DFT results

## reaction HfCpNCl* + H* → HfCpN* + HCl* on Hf/N-terminated HfN(100)
harmonic transition-state theory on optB88-vdW//rev-vdW-DF2 results
remark: the same calculation in rev-vdW-DF2 missed its lab check on barriers; only an estimate, as no saddle converged; a reactant or product has no intact minimum
log10 of the forward rate constant in s⁻¹ (200 °C, per site at unit coverages): -26.7
log10 of the forward rate constant in s⁻¹ (300 °C, per site at unit coverages): -19.8
log10 of the forward rate constant in s⁻¹ (400 °C, per site at unit coverages): -14.9

## reaction Ru(cymene)(tmm)* → Ru(cymene)* + tmm* on Ru(0001) precovered with 7.5 NH per nm², 1.59 nm² cell, cymene: p-cymene, tmm: trimethylenemethane
harmonic transition-state theory on RPBE//rev-vdW-DF2 results
remark: the layer has a lower arrangement that the search missed; the layer rearranges into a lower form than its reference; only an estimate, as no saddle converged; may be too fast, as any rise to the separated fragments isn't counted; the reactant is unbound in this method, so this means little
log10 of the forward rate constant in s⁻¹ (200 °C): -28.1
log10 of the forward rate constant in s⁻¹ (300 °C): -21.2
log10 of the forward rate constant in s⁻¹ (400 °C): -16.4

## Si₂Cl₆* → 2 SiCl₃* reaction on the silicon-terminated (111) surface of the C54 polymorph of TiSi₂ carrying 8.8 CH₃ nm⁻², 1.36 nm² surface supercell
harmonic transition-state theory on RPBE//rev-vdW-DF2 results
remark: the surface itself rearranges; the layer rearranges into a higher form than its reference, and a lower one may exist; may include a further rebuilding of the surface; only an estimate, as no saddle converged; may be too fast, as any rise to the separated fragments isn't counted; the reactant is unbound in this method, so this means little
log10 of the forward rate constant in s⁻¹ (200 °C): -61.9
log10 of the forward rate constant in s⁻¹ (300 °C): -49.1
log10 of the forward rate constant in s⁻¹ (400 °C): -40.1

## Al(N(CH₃)₂)3F* ⟶ Al(N(CH₃)₂)3* + F* over Al-terminated D023-ZrAl₃(110)
harmonic transition-state theory on r2SCAN+rVV10//rev-vdW-DF2 results
remark: the same calculation in rev-vdW-DF2 missed its lab check on barriers
log10 of the forward rate constant in s⁻¹ (200 °C): 8.2
log10 of the forward rate constant in s⁻¹ (300 °C): 9.2
log10 of the forward rate constant in s⁻¹ (400 °C): 10.0
log10 of the backward rate constant in s⁻¹ (300 °C, per site at unit coverages): 6.0

## Ir(acac)(CO)₂* = Ir(CO)₂* + acac* on Ir(111) (O precoverage 7.4 nm⁻²), 1.61 nm² cell, acac: acetylacetonate
harmonic transition-state theory on r2SCAN+rVV10//rev-vdW-DF2 results
remark: the same calculation in rev-vdW-DF2 missed its lab check on clean surfaces' barriers; the barrier may be far too high, as the path may not begin at the reactant's lowest pose; DFT didn't follow the whole path; may be too fast, as any rise to the separated fragments isn't counted
log10 of the forward rate constant in s⁻¹ (200 °C): -2.9
log10 of the forward rate constant in s⁻¹ (300 °C): -0.1
log10 of the forward rate constant in s⁻¹ (400 °C): 1.9
log10 of the reaction probability per collision from the gas (300 °C, if the layer doesn't block it): 0.0

## the reaction C2H5* → CH3CH* + H* on Rh(100)
harmonic transition-state theory on r2SCAN+rVV10//rev-vdW-DF2 results
remark: the same calculation in rev-vdW-DF2 missed its lab check on barriers
log10 of the forward rate constant in s⁻¹ (200 °C): 11.2
log10 of the forward rate constant in s⁻¹ (300 °C): 11.5
log10 of the forward rate constant in s⁻¹ (400 °C): 11.8
log10 of the backward rate constant in s⁻¹ (300 °C, per site at unit coverages): 6.6

## elementary step CH₃CH₂CHC* → CH₃CHCHC* + H* at the Co/Si-terminated (110) surface of CoSi₂
harmonic transition-state theory on r2SCAN+rVV10//rev-vdW-DF2 results
remark: the same calculation in rev-vdW-DF2 missed its lab check on barriers
log10 of the forward rate constant in s⁻¹ (200 °C): 6.2
log10 of the forward rate constant in s⁻¹ (300 °C): 7.2
log10 of the forward rate constant in s⁻¹ (400 °C): 7.9
log10 of the backward rate constant in s⁻¹ (300 °C, per site at unit coverages): 5.7

## *MoO₂Cl₂ → *MoOCl₂ + *O on NH*-precovered Mo(321), 12.6 NH* nm⁻², 1.11 nm² surface supercell
harmonic transition-state theory on r2SCAN+rVV10//rev-vdW-DF2 results
remark: the same calculation in rev-vdW-DF2 missed its lab check on clean surfaces' barriers; a bond is so stretched that an adsorbate may be little more than its pieces; it may split as it lands; the barrier may be far too high, as the path may not begin at the reactant's lowest pose; the layer rearranges into a higher form than its reference, and a lower one may exist; the barrier may be far too high, as the top wasn't joined to the reactant; no saddle, as the path falls straight to the products; may be too fast, as any rise to the separated fragments isn't counted
log10 of the forward rate constant in s⁻¹ (200 °C): 5.8
log10 of the forward rate constant in s⁻¹ (300 °C): 7.0
log10 of the forward rate constant in s⁻¹ (400 °C): 7.8

## H scission step AlH₂(N(CH₃)₃)* → AlH(N(CH₃)₃)* + H* on the Al termination of Ni₂Al₃(101̄1)
harmonic transition-state theory on rev-vdW-DF2 results
remark: this method missed its lab check on barriers
log10 of the forward rate constant in s⁻¹ (200 °C): 9.9
log10 of the forward rate constant in s⁻¹ (300 °C): 10.5
log10 of the forward rate constant in s⁻¹ (400 °C): 11.0
log10 of the backward rate constant in s⁻¹ (300 °C, per site at unit coverages): 8.8

## decomposition of SiH₃CH₃* to SiH₂CH₃* + H* over Ni/Si-terminated NiSi(111) in the presence of preadsorbed atomic chlorine (6.9 atoms/nm²), 1.16 nm² surface supercell
harmonic transition-state theory on rev-vdW-DF2 results
remark: this method missed its lab check on clean surfaces' barriers; the saddle has no imaginary mode on a rigid slab; the surface itself rearranges
log10 of the forward rate constant in s⁻¹ (200 °C): 8.8
log10 of the forward rate constant in s⁻¹ (300 °C): 9.3
log10 of the forward rate constant in s⁻¹ (400 °C): 9.7

## dissociation of adsorbed SiH₂OCH₃ to adsorbed CH₃O and SiH₂ on Si-terminated HfSi(210) (lattice constants b < c < a)
harmonic transition-state theory on rev-vdW-DF2 results
remark: this method missed its lab check on barriers
log10 of the forward rate constant in s⁻¹ (200 °C): 8.6
log10 of the forward rate constant in s⁻¹ (300 °C): 9.5
log10 of the forward rate constant in s⁻¹ (400 °C): 10.1
log10 of the backward rate constant in s⁻¹ (300 °C, per site at unit coverages): 7.1

## reaction Cu(Me-amd)* → Cu* + Me-amd* on Al-terminated θ-CuAl2(001), Me-amd: N,N'-dimethylacetamidinate
harmonic transition-state theory on rev-vdW-DF2 results
remark: this method missed its lab check on barriers; the saddle has no imaginary mode on a rigid slab
log10 of the forward rate constant in s⁻¹ (200 °C): 9.5
log10 of the forward rate constant in s⁻¹ (300 °C): 10.0
log10 of the forward rate constant in s⁻¹ (400 °C): 10.3